[r2SCAN meta-GGA] (112)-oriented CeZr2GeO8 surface (space group I-42m, no. 121): surface energy γ = 1.30 J/m²
[r2SCAN meta-GGA] Bi8TiF6 (space group P21/m), (001) surface (remark: perhaps lowered by a distortion): surface energy γ = 0.13 J/m²
[r2SCAN meta-GGA] Zr7NbW (space group R3), (01-12) surface: surface energy γ = 1.81 J/m²
[r2SCAN meta-GGA] (001)-oriented ScNb5C6 surface (space group P4/mmm, no. 123): surface energy γ = 1.51 J/m²
[GGA-PBEsol] Nb4BAs3 (space group P63/mmc), (11-22) surface: surface energy γ = 2.60 J/m²
[r2SCAN meta-GGA] (101)-oriented NaAlSi8(CN2)6N8 surface (space group P2, no. 3) (remark: may be polar): surface energy γ = 1.37 J/m²
[r2SCAN+rVV10] (103)-oriented Zr3Co3CuSnBi2 surface (space group Imm2, no. 44), spin-restricted (remark: may be polar): surface energy γ = 1.85 J/m²
[r2SCAN meta-GGA] (110)-oriented TlCu3In6SiTe13 surface (space group P1, no. 1): surface energy γ = 0.28 J/m²
[r2SCAN meta-GGA] (100)-oriented Li2TlAl surface (space group F-43m, no. 216): surface energy γ = 0.68 J/m²
[r2SCAN+U] CoCrB2O6 (space group C2/c), (11-1) surface: surface energy γ = 0.83 J/m²
[r2SCAN meta-GGA] (001)-oriented Y2CS surface (space group C2/m, no. 12): surface energy γ = 1.04 J/m²
[r2SCAN meta-GGA] (0001)-oriented PbSc3Te6 surface (space group R-3, no. 148): surface energy γ = 0.15 J/m²